Calculated properties

- Co2Te3 (C2/m): r²SCAN+rVV10 shear modulus 42 GPa, Young's modulus 103 GPa
- Nb2N3 (P21/c), no spin: r2SCAN shear modulus 101 GPa, Young's modulus 273 GPa
- Mg7O8V (R-3m): r²SCAN+U shear modulus 131 GPa, Young's modulus 312 GPa
- F4Fe2O (Amm2): r²SCAN+U shear modulus 43 GPa, Young's modulus 115 GPa
- CCsTe2V2 (P4/mmm): r2SCAN shear modulus 36 GPa, Young's modulus 87 GPa
- As2CuO4 (P4_2/mbc): r²SCAN+U+rVV10 shear modulus 19 GPa, Young's modulus 50 GPa
- H2InO4Tl (Pm): r²SCAN+rVV10 shear modulus 50 GPa, Young's modulus 133 GPa
- AlTi2V5 (P4/mmm): r2SCAN shear modulus 78 GPa, Young's modulus 195 GPa